Simulation summary

When Na2ReI6 (R-3) is calculated with SCAN, the net spin moment is 0.33 μB/atom. When a (100)-oriented InAl2P3 surface (Imm2) (5.9 Å film) is calculated with GGA-PBEsol, the electron affinity (EA) is 5.01 eV. When a (0001)-oriented alpha-quartz GeO2 surface (P3121) (7.5 Å film) is calculated with GGA-PBEsol (remark: doubtful: it includes the strain energy of another functional's geometry), the surface energy γ is 0.94 J m⁻². When Ga at the Al position in Sc2AlN3 (P21/m) (1 in 4) is calculated with LDA, the lattice constant a is 4.380 Å, the b is 4.354 Å, the cell length c is 6.757 Å, the average distance from the dopant site to its 6 nearest neighbors is 2.181 Å and the relative variation of the volume per atom is 0.782 %. We ran PET-OMat-S (machine-learned potential) on ordered Sb2S1.5Te1.5 (C2/m) (remark: doubtful: it relaxed to a cell whose proportions differ from the given one's by over 8%) and found that its formation energy per atom is -0.16 eV atom⁻¹. When a (10-10)-oriented CoPd surface (P-3m1) (9.1 Å film) is calculated with r²SCAN, the N(E) within ~0.2 eV of EF is 0.745 states/eV per atom, the spin polarisation in the vicinity of the Fermi level is -64.46 % and the largest local magnetic moment (spin contribution) is 2.121 Bohr magnetons. When a neutral Ga-on-Al antisite defect (site 2 of 2) in GaAl2Sb3 (P3m1) (24-atom cell) is calculated with r²SCAN, the calculated largest eigenvalue gap in the neighborhood of the Fermi level is 0.813 eV and the calculated gap between the highest occupied and lowest unoccupied levels is 0.813 eV. When neutral interstitial F in rhombohedral AlF3 (32-atom cell) is calculated with GGA-PBE, the net spin magnetisation per cell is 1 Bohr magnetons and the largest local magnetic moment (spin contribution) is 0.686 Bohr magnetons. We ran GGA-PBE on the (100) surface of Ga2PAs (Pmn21) (5.9 Å film) and found that its ionization potential (IP) is 5.47 eV. When the (100) surface of Ru3Pt (Imm2) (4.1 Å film) is calculated with LDA (remark: doubtful: it includes the strain energy of another functional's geometry), the surface energy γ is 3.47 J m⁻². When Sr (Im-3m) is calculated with GGA-PBE, the N(E) within ~0.4 eV of EF is 1.352 states/eV per atom, the shear modulus (VRH average) is 6.14 GPa, the Hill-averaged Young's modulus is 15.75 GPa, the c11 is 13.94 GPa, the c12 is 11.19 GPa and the c44 is 14.51 GPa. When Sr (Fm-3m) is measured, the Young's modulus is 15.69 GPa (polycrystal, 298 K). When Sr (α (fcc), Fm-3m) is measured, the shear modulus is 6.2 GPa. When a (111)-oriented Al3Ag surface (Pm-3m) (4.7 Å film) is calculated with revPBE (remark: doubtful: it includes the strain energy of another functional's geometry), the surface energy γ is 0.54 J m⁻².